r2SCAN+rVV10 predicts that S5 Tl5 U1 in C2/m, monoclinic has a maximum sphere-projected spin moment of 1.21 μB.

r2SCAN meta-GGA predicts that Mg1 Mn6 P4 in P-6m2, hexagonal has a maximum sphere-projected spin moment of 2.78 μB.